## orthorhombic barium indium phosphide (Ba<sub>2</sub>InP<sub>2</sub>) (space group Cmc2<sub>1</sub>), biaxial ε<sub>∥</sub> = +1%, (001) plane
r2SCAN results
remark: doubtful
density of states N(E) averaged over approximately E<sub>F</sub> ± 0.2 eV: 0.286 states/eV per atom

## orthorhombic intermetallic Ti<sub>2</sub>In<sub>3</sub> (space group Fdd2)
AM05 results
density of states N(E) averaged over approximately E<sub>F</sub> ± 0.2 eV: 0.668 states/eV per atom

## tetragonal intermetallic Mn<sub>4</sub>Pd<sub>5</sub> (space group I4/mmm)
HSE06 results
remark: not the ground state
density of states N(E) averaged over approximately E<sub>F</sub> ± 0.2 eV: 0.271 states/eV per atom
electron spin polarization in an energy window around E<sub>F</sub>: -14.22 %
max. atomic spin moment m<sub>s</sub>: 4.373 Bohr magnetons

## tetragonal intermetallic AuCu<sub>2</sub>Ag (space group I-4m2)
BEEF-vdW results
density of states N(E) averaged over approximately E<sub>F</sub> ± 0.2 eV: 0.286 states/eV per atom
avg. Fermi velocity v<sub>F</sub>: 11.48 10⁵ m/s

## TiNb2AlC3 (space group R3m)
r2SCAN results
density of states N(E) averaged over approximately E<sub>F</sub> ± 0.2 eV: 0.628 states/eV per atom

## Y2ZnIn (space group Imm2)
PBEsol results
density of states N(E) averaged over approximately E<sub>F</sub> ± 0.2 eV: 0.832 states/eV per atom
avg. Fermi velocity v<sub>F</sub>: 2.831 10⁵ m/s
ΔE relative to P4/mmm: 98.25 meV/atom

## hexagonal intermetallic MoZn<sub>5</sub> (space group P-62m)
HSE06 results
density of states N(E) averaged over approximately E<sub>F</sub> ± 0.2 eV: 0.362 states/eV per atom
shear modulus (VRH average): 44.63 GPa
isotropic Young's modulus in the Voigt–Reuss–Hill (VRH) scheme: 117.5 GPa
c<sub>11</sub>: 143.1 GPa
c<sub>12</sub>: 91.72 GPa
c<sub>13</sub>: 69.27 GPa

## ZrOTe (space group P63mc)
rev-vdW-DF2 results
density of states N(E) averaged over approximately E<sub>F</sub> ± 0.2 eV: 0.299 states/eV per atom

## orthorhombic intermetallic Nb<sub>4</sub>ReMo (space group Cmmm), at a pressure of 1.5 GPa
r2SCAN-L results
density of states N(E) averaged over approximately E<sub>F</sub> ± 0.2 eV: 0.590 states/eV per atom

## hexagonal aluminum diboride (space group P6/mmm), +2% strain along [1-100], no Poisson relaxation
LDA results
density of states N(E) averaged over approximately E<sub>F</sub> ± 0.2 eV: 0.121 states/eV per atom
E(ε) − E(0): 5.960 meV/atom
longitudinal stress in uniaxial tension (+) or compression (−): 11.36 GPa

## hexagonal intermetallic MgCeCu<sub>2</sub> (space group P6<sub>3</sub>/mmc)
r2SCAN results
remark: doubtful: the average over energy may be far from the value at the Fermi level itself, and can even change the other way
density of states N(E) averaged over approximately E<sub>F</sub> ± 0.2 eV: 1.567 states/eV per atom

## hexagonal titanium magnesium sulfide (Ti<sub>6</sub>MgS<sub>2</sub>) (space group P-62m)
LDA results
density of states N(E) averaged over approximately E<sub>F</sub> ± 0.2 eV: 0.638 states/eV per atom